Calculated properties

V_Ga–Te_P in GaP (charge-state-specific ground-state geometry) was studied in HSE (remark: not checked against measurements), where its (-1/-2) charge transition level above the VBM at -1.5% hydrostatic volume change equals 0.830 eV, its (-1/-2) charge transition level above the VBM at +1.5% hydrostatic volume change equals 0.866 eV, its Ev-referenced -1/-2 charge-state transition energy at +2% biaxial strain in the (001) plane, most favourable orientation equals 0.752 eV, its (-1/-2) charge transition level above the VBM at -1% strain under uniaxial stress along [110], most favorable defect orientation equals 0.805 eV and its (-1/-2) charge transition level above the VBM at +1% strain under uniaxial stress along [110], most favorable defect orientation equals 0.839 eV. V_O–Y_Hf in HfZrO4 in #7 (ordered alloy, ground-state structure in each charge state) was studied in HSE (remark: the supercell may bias an open shell's anisotropy; not checked against measurements), where its (+1/0) charge transition level above the VBM at -1.5% hydrostatic volume change equals 3.865 eV, its (+1/0) charge transition level above the VBM at +1.5% hydrostatic volume change equals 3.904 eV, its ε(+1/0) − E_VBM at -2% biaxial (001) strain equals 3.888 eV, its ε(+1/0) − E_VBM at +2% biaxial (001) strain equals 3.893 eV, its ε(+1/0) − E_VBM under [100] uniaxial stress at -1% strain equals 3.869 eV and its ε(+1/0) − E_VBM under [100] uniaxial stress at +1% strain equals 3.901 eV. Within HSE, N_O–Mg_In in bixbyite In2O3 in #206 (charge-state-specific ground-state geometry) (remark: the pair may not be bound; the supercell may bias an open shell's anisotropy; its two charges lie on unlike sites or axes; not checked against measurements) is found to have a (+1/-1) charge transition level above the VBM at -1.5% hydrostatic volume change of 2.351 eV, a (+1/-1) charge transition level above the VBM at +1.5% hydrostatic volume change of 2.358 eV, an Ev-referenced +1/-1 charge-state transition energy at -2% biaxial strain in the (001) plane, most favourable orientation of 2.357 eV, an Ev-referenced +1/-1 charge-state transition energy at +2% biaxial strain in the (001) plane, most favourable orientation of 2.355 eV, a (+1/-1) charge transition level above the VBM at -1% strain under uniaxial stress along [110], most favorable defect orientation of 2.374 eV and a (+1/-1) charge transition level above the VBM at +1% strain under uniaxial stress along [110], most favorable defect orientation of 2.356 eV. Al_Si–Al_Si in sinoite (Si2N2O) (charge-state-specific ground-state geometry) was studied in HSE (remark: the supercell may bias an open shell's anisotropy; not checked against measurements), where its (+1/0) charge transition level above the VBM at -1.5% hydrostatic volume change equals 0.025 eV, its ε(+1/0) − E_VBM at -2% biaxial (001) strain equals 0.125 eV and its ε(+1/0) − E_VBM under [100] uniaxial stress at -1% strain equals 0.023 eV.